Computed values

Formula; Space group; System; Functional; Remark; Result; measured
SrTe2F10; #15; -; r2SCAN+rVV10; -; isochoric specific heat at 298 K 0.516 J/(g K); -
Sr3Al2WO9; #164; 300 K; r2SCAN; -; "lattice thermal conductivity (a) 8.3 W/(m K); lattice thermal conductivity (b) 8.3 W/(m K); lattice thermal conductivity (c) 8.4 W/(m K)"; -
Pt5InSi; #123; -; r2SCAN; -; "mean on site force constant (Pt) 163 N/m; mean on site force constant (In) 129 N/m; mean on site force constant (Si) 190 N/m"; -
rocksalt BaTe; -; -; r2SCAN and r2SCAN+rVV10; -; highest polar longitudinal frequency 141 cm-1; -
Ba2TbNbO6; #87; -; r2SCAN; -; "highest phonon frequency 797 cm-1; mean phonon frequency 273 cm-1; Debye temperature of the mean phonon frequency 525 K; widest phonon gap 133 cm-1; zero point energy 50.8 meV/atom; isochoric specific heat at 298 K 0.336 J/(g K)"; -
columbite-type NiV2O6; #60; -; r2SCAN+U; -; "mean phonon frequency (Ni) 216 cm-1; mean phonon frequency (V) 351 cm-1; mean phonon frequency (O) 462 cm-1"; -
Hf2RuPdSb2; I-42d; -; r2SCAN+SOC; The undoped crystal's own electrons and holes change the coefficient by 10 μV/K or more up to 10¹⁸ per cm³ at 900 K, and the second set's often at heavier doping and lower temperature too. Those values hang on the gap, and on giving electrons and holes the same relaxation time. HSE06 gives these bands a gap of 1.12 eV; "undoped Seebeck coefficient with scattering by density of states (600 K) -93 μV/K; undoped Seebeck coefficient with scattering by density of states (900 K) -123 μV/K"; -
Ba3Cu2O4F2; #139; -; r2SCAN; -; "mean on site force constant (Ba) 115 N/m; mean on site force constant (Cu) 189 N/m; mean on site force constant (O) 118 N/m; mean on site force constant (F) 36 N/m"; -
RbV(SO4)2; R-3; at 300 K; r2SCAN+U; -; "median speed (heat carriers along the best direction) 2.1 km/s; median lifetime (heat carriers along the best direction) 2.0 ps"; -
Li2AgSn2; #141; -; PBEsol+SOC; -; resistivity at 300 K 17.0 μΩ cm; -
BaPb; Cmcm; electrons; HSE06+SOC; -; "Seebeck coefficient at 900 K (doping 1e+18 per cm³) -18 μV/K; Seebeck coefficient at 900 K (doping 1e+19 per cm³) -18 μV/K; Seebeck coefficient at 900 K (doping 1e+20 per cm³) -20 μV/K; Seebeck coefficient at 900 K (doping 1e+21 per cm³) -31 μV/K"; -
Sb2O5; #15; -; r2SCAN; -; "rms displacement at 298 K (Sb, a) 0.055 Å; rms displacement at 298 K (Sb, b) 0.056 Å; rms displacement at 298 K (Sb, c) 0.053 Å; rms displacement at 298 K (O, a) 0.077 Å; rms displacement at 298 K (O, b) 0.074 Å; rms displacement at 298 K (O, c) 0.074 Å"; -
Sr3Zn2P4; #12; conduction electrons; r2SCAN+SOC; The undoped crystal's own electrons and holes change the coefficient by 10 μV/K or more up to 10²⁰ per cm³ at 300 K, up to 10²⁰ at 600 K and up to 10²⁰ at 900 K, and the second set's often at heavier doping and lower temperature too. Those values hang on the overlap, and on giving electrons and holes the same relaxation time. r2SCAN can close a real gap. HSE06 gives these bands a gap of 0.26 eV; "Seebeck coefficient at 900 K (doping 1e+18 per cm³) -6 μV/K; Seebeck coefficient at 900 K (doping 1e+19 per cm³) -10 μV/K; Seebeck coefficient at 900 K (doping 1e+20 per cm³) -39 μV/K; Seebeck coefficient at 900 K (doping 1e+21 per cm³) -48 μV/K"; -
BaRhTeO6; #149; -; r2SCAN and HSE06; signs depend on the cell's orientation; "piezoelectric stress coefficient (e14) -0.03 C/m²; piezoelectric stress coefficient (e22) -0.21 C/m²"; -
Na3Co2SbO6; #12; 600 K; r2SCAN+U; -; "lattice thermal conductivity (a) 4.2 W/(m K); lattice thermal conductivity (b) 3.9 W/(m K); lattice thermal conductivity (c) 2.8 W/(m K)"; -
Ba2SrBi2; #36; -; r2SCAN+rVV10 and r2SCAN; -; "elastic constant (C11) 49.9 GPa; elastic constant (C12) 20.8 GPa; elastic constant (C13) 20.0 GPa; elastic constant (C22) 40.5 GPa; elastic constant (C23) 17.4 GPa; elastic constant (C33) 15.8 GPa"; -
La2MgRuO6; R-3; -; r2SCAN; -; "percent change of axes for 1 percent of volume (a) 0.30; percent change of axes for 1 percent of volume (c) 0.40"; -
Ba2Zn2Sb2O; #194; -; r2SCAN and r2SCAN+rVV10; -; highest polar longitudinal frequency 517 cm-1; -
orthorhombic ZnAs; -; -; HSE06+SOC; -; "undoped carriers of each sign (600 K) 6.9e+15 per cm³; undoped carriers of each sign (900 K) 2.5e+17 per cm³"; -
Cu2Al2Se3S; #5; -; r2SCAN; -; "powder d 2.92 pm/V; largest d with pump and harmonic polarised alike 4.93 pm/V; Miller ratio 0.016 pm/V"; -
In5S5Br; #31; conduction electrons; r2SCAN+SOC; -; "Seebeck coefficient at 900 K (doping 1e+18 per cm³) -646 μV/K; Seebeck coefficient at 900 K (doping 1e+19 per cm³) -449 μV/K; Seebeck coefficient at 900 K (doping 1e+20 per cm³) -253 μV/K; Seebeck coefficient at 900 K (doping 1e+21 per cm³) -84 μV/K"; -
Li3SmSb2; #164; -; r2SCAN; -; "mean on site force constant (Li) 39 N/m; mean on site force constant (Sm) 84 N/m; mean on site force constant (Sb) 91 N/m"; -
wurtzite ZnTe; P63mc; at 300 K; r2SCAN+rVV10; -; "lattice thermal conductivity (a) 17 W/(m K); lattice thermal conductivity (b) 17 W/(m K); lattice thermal conductivity (c) 17 W/(m K)"; ZnTe (cubic, F-43m): thermal conductivity 18 W/(m K) (300 K)
Ag2Bi2O2SeS; P4mm; -; r2SCAN; has imaginary modes; "most imaginary phonon frequency -22 cm-1; highest phonon frequency 494 cm-1; highest longitudinal phonon frequency at gamma 494 cm-1"; -